HSE06 gives Sc9Ni5Ge8 in Immm (r2SCAN-relaxed structure, a < b < c) a specific Sharvin conductance, (111) plane of 0.390 ×10¹⁵ S/m².
TASK predicts that LiRhIn2 in Fm-3m (remark: not checked against measurements) has a specific Sharvin conductance, (001) plane of 0.808 ×10¹⁵ S/m², a specific Sharvin conductance, (110) plane of 0.770 ×10¹⁵ S/m², a specific Sharvin conductance, (111) plane of 0.803 ×10¹⁵ S/m² and a direction-averaged specific Sharvin conductance of 0.793 ×10¹⁵ S/m².